Simulation summary

When Sc₄CoRh₅Sn₄ [Pm] is calculated with r2SCAN, the density of states within about 0.4 eV of the Fermi level is 0.440 states/eV per atom and the energy of mixing from Sc2Rh3Sn2 and Sc2Co3Sn2 in the R3m structure is 6.461 meV/atom.
When Hf4NbMoN6 [Amm2] is calculated with mBEEF (remark: doubtful: it includes the strain energy of another functional's geometry), the energy of formation is -1.4 eV/atom.
We ran PBEsol on PtAg4 [I4/m] and found that its volume is 16 Å³/atom.
When the neutral O interstitial (Oᵢ) in Cs₂LuAgBr₆ [Fm3̄m] (30-atom supercell, referenced to the pure elements) is calculated with r2SCAN, the defect formation energy is 0.4 eV.
When the ordered In₀.₅Ga₀.₅S (010) surface [P2₁/m] (11.0 Å thick film) is calculated with PET-OMat-S (machine-learned potential), the surface energy is 0.2 J/m2.
When As substituting for S (As(S)) (5-fold site) in LaAuS₂ [Pbcm] (1-in-16 replacement) is calculated with TM (remark: doubtful: it includes the strain energy of another functional's geometry), the substitution energy is 2.6 eV.
When In substituting for Ta (In(Ta)) in C15 TaV₂ [Fd3̄m] (1-in-8 replacement) is calculated with r2SCAN, the substitution energy is 0.8 eV.
When Mo2P3 [C2/m] is calculated with r2SCAN-L, the density of states within about 0.4 eV of the Fermi level is 0.397 states/eV per atom.